According to HSE, a (010) film of FrLi2As (about 14 Å thick (on the ordered crystal's own axes), with Ag for the outermost Li) has a valence band maximum below the vacuum level of 3.23 eV.

According to r2SCAN+D4, the (11-20) surface of rhombohedral ordered Cd<sub>0.2</sub>Hg<sub>0.2</sub>Zn<sub>0.6</sub>Te [R3m, No. 160] (8.8 Å thick layer) has a surface energy of 0.31 J/m^2.

At the r²SCAN level, the (11-20) surface of hexagonal Ga<sub>2</sub>PdPtZr<sub>2</sub> [P-6m2, No. 187] (11.2 Å thick layer) shows a surface energy of 1.87 J/m^2.

According to HSE, the point defect Vac<sub>Te</sub><sup>0</sup> (5-fold site) in tetragonal PuTe<sub>2</sub> [P4/nmm, No. 129] (supercell of 24 atoms) has an average DOS within approximately ±0.4 eV of the Fermi level of 0.333 states/eV per atom, a DOS spin polarization near E<sub>F</sub> of 66.88 %, a total spin moment m<sub>s</sub> of the cell of 41.57 μ_B and a largest on-site spin moment of 5.001 μ_B.

At the MGGAC level, orthorhombic ordered WGe<sub>0.5</sub>Si<sub>1.5</sub> [Immm, No. 71] shows an average DOS within approximately ±0.4 eV of the Fermi level of 0.118 states/eV per atom.

At the GGA-PBEsol level, the (0 0 1) surface of triclinic O<sub>2</sub>SnZn [P-1, No. 2] (4.4 Å thick layer) shows a calculated E<sub>g</sub>^dir of 2.371 eV.

At the MN15-L level, the point defect Re<sub>Si</sub> in tetragonal Nb<sub>3</sub>Si<sub>2</sub> [P4/mbm, No. 127] (1 of 12 replaced) shows an average DOS within approximately ±0.4 eV of the Fermi level of 0.520 states/eV per atom.

At the WC level, Pb3Si3C4Ge2 [Cm] shows a calculated energy band gap of 0.00 eV.